Simulation summary

crystal	symmetry	case	method	DOS near E_F (about ±0.4 eV) [states/eV per atom]
K2TaSnO6	Fm-3m	Ge substituting for Sn, 1 in 4	DFT-PBEsol	0.474
Rh2Ga5	P-1	neutral Ga vacancy (12-fold site), 28-atom cell	DFT (r2SCAN)	0.237